- Zr2TaAu (Ama2): GGA-PBEsol average bond length from Ta to its 14 closest atoms 3.101 Å
- orthorhombic Nb2TaSb (Ama2, #40): r²SCAN average bond length from Ta to its 14 closest atoms 3.065 Å